Sn4SSeTe2 (Pmm2) was studied in PBE, where its heat of formation equals -0.34 eV/atom.

Within PBE, HfZrGe2O8 (I-4, #82) is found to have a heat of formation of -2.58 eV/atom.

LiInS2 (Pmmm) was studied in PBE+D3(BJ) (remark: doubtful: it includes the strain energy of another functional's geometry), where its heat of formation equals -0.69 eV/atom.

Within LDA, CrSSe (P2/m, #10) (remark: doubtful: it includes the strain energy of another functional's geometry) is found to have a heat of formation of -0.54 eV/atom.

Ti4Si3C (Fmmm, #69) was studied in SCAN (remark: doubtful: it includes the strain energy of another functional's geometry), where its heat of formation equals -0.15 eV/atom.

Ta2VC3 (Immm, #71) was studied in SevenNet-0 (machine-learned potential), where its heat of formation equals -0.55 eV/atom.

TiOS (P3m1, #156) was studied in vdW-DF, where its heat of formation equals -2.31 eV/atom.

TiW2NbO8 (Pmmm) was studied in PBEsol, where its heat of formation equals -2.36 eV/atom.

Within PET-MAD-S 1.6 (machine-learned potential), GeBi2Te4 (I-4m2, #119) is found to have a heat of formation of -0.07 eV/atom. Measurements on GeBi2Te4 (R-3m) find a formation enthalpy of -114 kJ/mol.

Within PET-OMat-S+D3(BJ) (machine-learned potential), half-Heusler LuNiSb (F-43m, #216) is found to have a heat of formation of -0.92 eV/atom.

Li2BiSbF12 (P-1, #2) was studied in PET-MAD-S 1.6 (machine-learned potential), where its heat of formation equals -2.55 eV/atom.

NbWSe3Te (P3m1, #156) was studied in PBE (remark: doubtful: it includes the strain energy of another functional's geometry), where its heat of formation equals -0.54 eV/atom.